Q: What does HSE06 ΔSCF on r2SCAN geometries give for Ru_{i} in alpha-Al2O3 (R-3c, no. 167) (charge -2, atom: Al with 4 O at 1.78 to 2.32 Å and 1 Ru at 2.18 Å, 2.2 Å from the defect) (remark: such values missed their lab check, which had only other elements)?
A: The Al 2p core-level shift relative to the perfect crystal is -2.47 eV.

Task: estimate the PBEsol ΔSCF on HSE06 geometries result for an Al atom (bonded to 5 O at 1.80 to 2.03 Å; 1.0 Å into the amorphous Al2O3 from the interface) in a stack of a-Al2O3-coated ZnO(11-20) (remark: atoms' shifts narrowly missed their lab check; one small model of the interface; the frozen core made Al's shifts 12% off in test molecules).
Answer: Al 2p XPS peak shift towards higher binding energy from the average position inside the amorphous Al2O3 -0.30 eV, initial-state component of the aluminum 2p chemical shift from the mean peak position inside the amorphous Al2O3 -0.12 eV and final-state screening component of the Al 2p XPS shift from the mean line in the bulk-like region of the amorphous Al2O3 -0.18 eV

Q: What does LAK ΔSCF on r2SCAN geometries give for an Al atom (bonded to 3 O at 1.75 to 1.82 Å and 1 N at 1.89 Å; 2.1 Å into the amorphous Al2O3 from the electrode's outer plane) in a stack of amorphous Al2O3 between TiN(001) electrodes (remark: atoms' shifts narrowly missed their lab check; one small model of the interface; the stack has a lower, rebuilt form; the shift's zero is unsure by a few tenths of an eV; the frozen core made Al's shifts 12% off in test molecules)?
A: The Al 2p binding energy shift relative to the average in amorphous Al2O3 at 3 to 5.5 Å from the metal is -1.08 eV.

Q: What does PBEsol ΔSCF on HSE06 geometries give for an Al atom (bonded to 3 O at 1.77 to 2.01 Å; 1.6 Å from the defect's centre; 3.7 Å into the amorphous Al2O3 from the interface) at an O vacancy (charge 0; 5.1 Å into the amorphous Al2O3 from the interface) in a stack of all-amorphous Al2O3-on-InGaZnO4 stack (remark: atoms' shifts narrowly missed their lab check; one small model of the interface; the frozen core made Al's shifts 12% off in test molecules)?
A: The defect-induced shift in the Al 2p binding energy of the same atom is -0.81 eV, the Al 2p core-level shift in the initial-state approximation, with respect to the same atom in the absence of the defect is -0.06 eV and the contribution of final-state screening to the aluminum 2p XPS shift compared with the same atom without the defect is -0.75 eV.

Q: What does HSE06 ΔSCF give for an Al atom (bonded to 4 O at 1.76 to 1.80 Å; 4.5 Å into the amorphous Al2O3 from the interface at the Si face (0001) of 4H-SiC) in a stack of 4H-SiC(0001)/Al2O3 interface structure (remark: atoms' shifts narrowly missed their lab check; one small model of the interface; the frozen core made Al's shifts 12% off in test molecules)?
A: The Al 2p XPS peak shift towards higher binding energy from the average position inside the amorphous Al2O3 is -0.06 eV.

Q: What does PBEsol ΔSCF on r2SCAN geometries give for O on N's site next to a vacancy of N in wurtzite AlN (P63mc) (charge 0, atom: Al with 2 N at 1.92 to 1.93 Å and 1 O at 2.10 Å, 1.8 Å from the defect) (remark: such values missed their lab check, which had only other elements)?
A: The Al 2p core-level shift relative to the perfect crystal is -0.18 eV.

Task: estimate the HSE06 ΔSCF result for an Al atom (bonded to 4 O at 1.73 to 1.80 Å; 2.5 Å from the defect's centre; 4.2 Å into the amorphous Al2O3 from the interface at the N face (000-1) of Al0.25Ga0.75N) at an O vacancy (charge +2; 3.2 Å into the amorphous Al2O3 from the interface at the N face (000-1) of Al0.25Ga0.75N) in a stack of Al2O3 on (0001) Al0.25Ga0.75N (remark: atoms' shifts narrowly missed their lab check; one small model of the interface; the glass has partly ordered; includes a wider rearrangement of the stack; atoms move off their sites; the frozen core made Al's shifts 12% off in test molecules; includes this model's interface dipole).
Answer: Al 2p core-level shift (CLS) from the mean binding energy inside the Al0.25Ga0.75N in the absence of the defect 2.04 eV

Task: estimate the r2SCAN ΔSCF result for an Al atom (bonded to 2 O at 1.82 to 1.84 Å and 4 Ti at 2.77 to 2.87 Å; in the electrode's outer plane) in a stack of Ti3AlC(001)/a-HfO2/Ti3AlC(001) stack (remark: atoms' shifts narrowly missed their lab check; one small model of the interface; the stack's own moments are left out; the frozen core made Al's shifts 12% off in test molecules).
Answer: EB(Al 2p) − mean EB(Al 2p, electrode interior) 0.71 eV

Q: What does r2SCAN ΔSCF on HSE06 geometries give for an Al atom (bonded to 4 O at 1.76 to 1.91 Å and 1 F at 2.02 Å; bonded to the added F; 2.0 Å into the amorphous Al2O3 from the interface) at an O vacancy with added F (charge +1; 0.3 Å into the amorphous Al2O3 from the interface) in a stack of amorphous Al2O3 on amorphous SiO2 (remark: atoms' shifts narrowly missed their lab check; one small model of the interface; includes a wider rearrangement of the stack; the frozen core made Al's shifts 12% off in test molecules)?
A: The Al 2p XPS peak shift toward higher binding energy from the average position inside the amorphous Al2O3 before the defect is introduced is 0.99 eV.

Q: What does PBEsol ΔSCF on HSE06 geometries give for an Al atom (bonded to 3 O at 1.74 to 1.85 Å and 1 Al at 2.65 Å; 1.6 Å from the defect's centre; 4.6 Å into the amorphous Al2O3 from the interface at the Ga face (0001) of GaN) at an O vacancy (charge 0; 4.8 Å into the amorphous Al2O3 from the interface at the Ga face (0001) of GaN) in a stack of Al2O3 on (0001) GaN (remark: atoms' shifts narrowly missed their lab check; one small model of the interface; the glass has partly ordered; the frozen core made Al's shifts 12% off in test molecules)?
A: The Al 2p XPS peak shift toward higher binding energy from the average position inside the amorphous Al2O3 before the defect is introduced is -0.88 eV, the initial-state term of the Al 2p XPS chemical shift, measured from the mean peak position within the amorphous Al2O3 layer of the model without the defect is -0.42 eV and the Al 2p final-state shift, referenced to the mean peak position in the interior of the pristine amorphous Al2O3 is -0.46 eV.

Q: What does PBEsol ΔSCF on r2SCAN geometries give for Al_{Si}–O_{i} in 4H-CSi (P63mc, no. 186) (4H polytype, charge -1, on the Si site with 4 C at 1.88 to 1.89 Å, atom: Al with 4 C at 1.99 to 2.07 Å and 1 O at 2.20 Å, part of the defect) (remark: such values missed their lab check, which had only other elements)?
A: The Al 2p core-level shift with respect to Al_Si in the -1 charge state is 0.25 eV.

Q: What does r2SCAN ΔSCF on HSE06 geometries give for an Al atom (bonded to 1 H at 1.71 Å and 5 O at 1.82 to 1.92 Å; bonded to the added H; 0.1 Å into the amorphous Al2O3 from the interface) at interstitial H (charge -1; 0.3 Å into the amorphous ZrO2 from the interface) in a stack of all-amorphous ZrO2-on-Al2O3 stack (remark: atoms' shifts narrowly missed their lab check; one small model of the interface; the frozen core made Al's shifts 12% off in test molecules)?
A: The Al 2p XPS peak shift toward higher binding energy from the average position inside the amorphous Al2O3 before the defect is introduced is -1.35 eV.

Task: estimate the PBEsol ΔSCF on HSE06 geometries result for an Al atom (bonded to 6 O at 1.78 to 2.26 Å; 5.7 Å into the amorphous Al2O3 from the interface) in a stack of bixbyite In2O3(001) capped with amorphous Al2O3 (remark: atoms' shifts narrowly missed their lab check; one small model of the interface; the frozen core made Al's shifts 12% off in test molecules).
Answer: Al 2p XPS peak shift towards higher binding energy from the average position inside the amorphous Al2O3 -0.53 eV, initial-state component of the aluminum 2p chemical shift from the mean peak position inside the amorphous Al2O3 -0.47 eV and final-state screening component of the Al 2p XPS shift from the mean line in the bulk-like region of the amorphous Al2O3 -0.06 eV

Task: estimate the PBEsol ΔSCF on r2SCAN geometries result for an Al atom (bonded to 3 O at 1.87 to 1.97 Å and 3 W at 2.62 to 3.05 Å; 2.2 Å into the amorphous Al2O3 from the electrode's outer plane) in a stack of amorphous Al2O3 between W(110) electrodes (remark: atoms' shifts narrowly missed their lab check; one small model of the interface; the stack has a lower, rebuilt form; the shift's zero is unsure by a few tenths of an eV; the frozen core made Al's shifts 12% off in test molecules).
Answer: Al 2p binding energy shift relative to the average in amorphous Al2O3 at 3 to 5.5 Å from the metal -1.16 eV, initial-state Al 2p binding-energy shift, referenced to the average in the a-Al2O3 at 3–5.5 Å from the metal -0.20 eV and final-state contribution to the Al 2p core-level shift relative to the mean line in amorphous Al2O3 3 to 5.5 Å from the metal -0.96 eV

Task: estimate the r2SCAN ΔSCF on HSE06 geometries result for an Al atom (bonded to 5 O at 1.76 to 1.97 Å; 1.9 Å from the defect's centre; 2.1 Å into the amorphous Al2O3 from the interface) at an O vacancy (charge 0; 0.2 Å into the amorphous Al2O3 from the interface) in a stack of Al2O3 on Si(001) (remark: atoms' shifts narrowly missed their lab check; one small model of the interface; includes a wider rearrangement of the stack; the frozen core made Al's shifts 12% off in test molecules).
Answer: defect-induced shift in the Al 2p binding energy of the same atom -0.08 eV

Q: What does PBEsol ΔSCF on HSE06 geometries give for an Al atom (bonded to 4 O at 1.70 to 1.87 Å; 1.9 Å into the amorphous Al2O3 from the interface) in a stack of (001)Ge/Al2O3 structure (remark: atoms' shifts narrowly missed their lab check; one small model of the interface; the frozen core made Al's shifts 12% off in test molecules)?
A: The Al 2p XPS peak shift towards higher binding energy from the average position inside the amorphous Al2O3 is 0.16 eV, the initial-state component of the aluminum 2p chemical shift from the mean peak position inside the amorphous Al2O3 is 0.42 eV and the final-state screening component of the Al 2p XPS shift from the mean line in the bulk-like region of the amorphous Al2O3 is -0.26 eV.